First-principles data

[HSE06] tetragonal BaIrPdIn2 (P4/nmm), (100) surface, 4.7 Å thick layer: workfunction = 2.68 eV
[optB88-vdW] hexagonal SrRuGe3 (P6_3/mmc), neutral Ge monovacancy (VGe), 30-atom host supercell, chemical potentials taken from the elemental phases (remark: doubtful: it includes the strain energy of another functional's geometry): formation enthalpy = 1.30 eV
[r2SCAN] hexagonal YbFe2 (P6_3/mmc), (10-10) surface, 4.3 Å thick layer (remark: 4f moments left out): total magnetic moment per atom = 1.72 μB/atom
[PET-MAD-S 1.6 (machine-learned potential)] tetragonal La3AuGa2 (P4/mmm): polycrystalline shear modulus in the Voigt-Reuss-Hill approximation = 12.17 GPa, E_Hill = 33.98 GPa, second-order elastic constant C11 = 61.17 GPa, second-order elastic constant C12 = 46.63 GPa, second-order elastic constant C13 = 52.40 GPa, second-order elastic constant C33 = 68.23 GPa
[LDA] trigonal Ta3V8Au (P3m1) (remark: doubtful: it includes the strain energy of another functional's geometry): enthalpy of formation = -0.03 eV atom⁻¹
[PBEsol] tetragonal ordered BeSn0.5Si0.5As2 (I-4), Be-site Cu (CuBe) (site 2 of 2), 1 of 10 replaced: ΔE_sub = 0.95 eV
[r2SCAN] trigonal Ta6CN2 (P-3m1), neutral Ta monovacancy (VTa) (site 2 of 3), 36 atoms per supercell: mean radial shift ⟨Δr⟩ of the defect's first neighbours (negative if inward) = 0.035 angstrom, maximum host-atom displacement Δr_max = 0.073 angstrom
[PBEsol] Hf2Ni4ZnIn, (10-10) film, about 7 Å thick, with Pd for the outermost Ni: electronic density of states near the Fermi level (within about 0.2 eV) = 0.723 states/eV per atom
[LDA] monoclinic CoTeI (P2_1/m) (remark: doubtful: the gap is so narrow that the bands may be inverted): average electron effective mass = 0.39 m_0
[r2SCAN] monoclinic ZrSeTe (C2/m), two-dimensional (2D) nanosheet, 1 ML: ionisation energy = 5.13 eV
[r2SCAN] tetragonal Li2CdSiTe4 (I-42m) (remark: doubtful): average electron effective mass = 0.26 m_0
[mBEEF] tetragonal Au2ZnAt4 (P-42m), Zn-site Ag (AgZn), 1 of 4 replaced: computed widest gap in the density of states around E_F = 0.420 eV, computed HOMO-LUMO gap = 0.000 eV
[PBEsol] tetragonal ordered Sn0.25Ge0.75 (I-42d), Sn-site In (InSn), 1 of 8 replaced: ΔE_sub = 0.35 eV
[MACE-MPA-0 (machine-learned potential)] orthorhombic Ba2CuGa7 (C222), Ga-site Al (AlGa) (site 1 of 5), 1 of 21 replaced: ΔE_sub = 0.13 eV
[HSE06] Ga4VO8 (C2/m) (remark: doubtful): computed widest gap in the density of states around E_F = 3.203 eV
[PBEsol] orthorhombic ordered Cs0.5Li0.5I (Immm), (001) surface, 8.6 Å thick layer: ionisation energy = 5.63 eV
[PBEsol] rhombohedral CoPtNiSi3 (R3m): electronic density of states near the Fermi level (within about 0.2 eV) = 0.516 states/eV per atom
[mBEEF] monoclinic Rh2Cu5 (C2/c), (100) surface, 11.4 Å thick layer: workfunction = 4.49 eV
[PBEsol] monoclinic ordered Sr0.75Ca0.25ZrN2 (C2/m): electronic density of states near the Fermi level (within about 0.4 eV) = 0.206 states/eV per atom
[HSE06+D3] monoclinic ZrSnSSe3 (Pm), two-dimensional (2D) nanosheet, 2-layer-thick film: computed direct band gap = 1.683 eV
[HSE06] tetragonal HfFe4Ge2 (P4_2/mnm), (100) surface, 6.9 Å thick layer: computed energy gap = 0.00 eV
[PBEsol] cubic MgPt6Pd (Fm-3m), neutral Pd monovacancy (VPd), 32 atoms per supercell: electronic density of states near the Fermi level (within about 0.4 eV) = 0.982 states/eV per atom
[optB86b-vdW] Ti3NbGe5Si3 (P2), Bi substituting for Ge (next to 4 Ge, 1 Nb, 5 Si and 4 Ti), 1 in 15 (remark: doubtful: it includes the strain energy of another functional's geometry): ΔE_sub = 1.79 eV
[HSE06] ZrTi7C4 (Pm), neutral Ti vacancy (site 5 of 5), 36-atom cell, from the pure elements (remark: doubtful: it includes the strain energy of another functional's geometry): formation enthalpy = 4.67 eV